Calculated properties

Calculations on V$_2$Ag$_2$O$_7$ (C2/m) with DFT-r2SCAN yield a bulk over shear modulus of 2.20, a longitudinal sound speed of 4.18 km/s, a transverse sound speed of 2.22 km/s, a mean sound speed of 2.48 km/s, a Debye temperature of 302 K and a minimum lattice thermal conductivity of 0.80 W/(m K).